crystal & system & theory & remark & bond-averaged H-O ICOHP for added H atoms with O coordination number 1 [eV] & avg. H-O bond order from ICOBI, added H on 1 O \\
\hline
a rearranged form of hydroxylated tetragonal SrTiO3(001), SrO-ended, with OH that bridge two Sr and lattice OH, after adsorbing 0.8 HF per nm² & 1.21 nm² cell & r2SCAN+rVV10 & a rebuilt layer, which a real surface needn't reach; from a provisional projection & -8.65 & 0.67 \\